At the r²SCAN level, holmium digallide (P6/mmm) shows a mass per unit volume of 8.26 g/cm3, a decomposition energy (negative if stable) of -69 meV atom⁻¹ and a total density of states (TDOS) at E$_{F}$ of 0.35 per eV per atom.